Computed values

According to r²SCAN, LiFeGe (P2_1/m) (element: Fe) has a maximum isomer shift difference Δδ between ⁵⁷Fe sites of 0.00 mm/s and a QS of ⁵⁷Fe of 0.72 mm/s.